DFT results

DFT (r2SCAN) gives a neutral Te vacancy (site 1 of 4) in Cd4Hg3Se3Te4 [Cm] (42-atom cell) a mean outward NN displacement Δr around the defect of -0.411 angstrom and a largest host-atom relaxation distance of 1.043 angstrom.